Computed values

Cs5AuO2Se (P4/mmm), lead replacing gold, 1 out of 4
functional: DSH
theoretical largest energy gap near the Fermi level: 2.160 eV
theoretical energy gap between occupied and unoccupied states: 2.160 eV
net spin magnetisation per cell: 1 Bohr magnetons
largest atomic spin magnetic moment: 0.176 Bohr magnetons

Al7P5As2 (R3m), neutral arsenic monovacancy (site 1 of 2), simulation box of 56 atoms
functional: HSE
remark: doubtful
theoretical largest energy gap near the Fermi level: 0.754 eV
net spin magnetisation per cell: 0.500 Bohr magnetons
largest atomic spin magnetic moment: 0.051 Bohr magnetons

anorpiment (arsenic(III) sulfide)
functional: HSE06+D3(BJ)
theoretical largest energy gap near the Fermi level: 2.645 eV
theoretical energy gap between occupied and unoccupied states: 2.645 eV
observed: As2S3 (amorphous): optical gap 2.4 eV (optical absorption and photoconductivity)

CaB2GeO6 (R-3)
functional: PBEsol+U+SOC
theoretical largest energy gap near the Fermi level: 4.738 eV
theoretical energy gap between occupied and unoccupied states: 4.738 eV